| compound | case | functional | remark | result |
|---|---|---|---|---|
| a-W–O (25 at.% W and 75 at.% O) | manganese replacing tungsten, mean over sites | HSE06 | this method failed its lab check; a learned potential made the glass | ε(−3/−4) − Ev 3.13 eV; Ec − ε(−3/−4) 0.64 eV |
| chalcopyrite CuBSe₂ | magnesium replacing copper | r2SCAN with HSE06 band edges | - | ε(+1/−1) − Ev 1.86 eV; Ec − ε(+1/−1) 0.53 eV |